Calculated properties

KNiO$_{6}$I [P312, no. 149], +2.4% uniaxial strain parallel to [0001] by LDA (remark: doubtful) => harmonic mean of the directional hole effective masses 4.185 m0